Calculated properties

InGaZnO<sub>4</sub> (amorphous), H atom (neighbours Ga at 1.61 Å (which has 3 O), Zn at 2.16 Å (4 O), In at 2.26 Å (5 O); nearest O at 2.42 and 2.67 Å) at an O vacancy holding one H (charge 0; as H on metal; the missing O was bonded to 1 In, 2 Ga and 1 Zn; nearest metals Ga at 1.8 Å, Zn at 2.1 Å, In at 2.3 Å, Ga at 2.4 Å and In at 3.3 Å) by HSE06 on r2SCAN geometries (remark: a learned potential made the glass; it may ionize in a larger cell; this form is never the stable one in HSE06) => net s spin on the atom (in its PAW sphere) 0.001 electrons
amorphous indium-gallium oxide (1:2 In:Ga), H atom (neighbours Ga at 1.54 Å (which has 3 O), Ga at 1.94 Å (5 O); nearest O at 2.34 and 2.57 Å) at an O vacancy holding one H (charge 0; as H on metal; the missing O was bonded to 1 In and 2 Ga; nearest metals Ga at 1.7 Å, Ga at 1.9 Å, Ga at 3.0 Å, Ga at 3.2 Å and In at 3.3 Å) by HSE06 on r2SCAN geometries (remark: a learned potential made the glass; it may ionize in a larger cell; this form is never the stable one in HSE06) => net s spin on the atom (in its PAW sphere) 0.001 electrons